compound, symmetry, case, functional, remark, result
Hg2Cd3S4Se, R3m, on the lattice of Hg2Zn3S4Se, HSE06, -, calculated electronic band gap 1.0 eV
Ni2PtAl3, Cmmm, -, HSE06, without LO-TO splitting, highest phonon wavenumber at q = 0 (without LO–TO splitting) 355 1/cm
B3Al2P2Sb3, "R3m, No. 160", -, PBEsol, -, electron band mass 0.36 m_0
barium gold arsenide Ba2AuAs, "R-3m, No. 166", -, DD-r2SCANH, -, calculated electronic band gap 1.1 eV